Simulation summary

Task: estimate the r2SCAN result for ZrOSe (P213).
Answer: theoretical density 6.19 g/cc, decomposition energy (negative if stable) 33 meV per atom and cohesive energy (E_coh) 6.30 eV/atom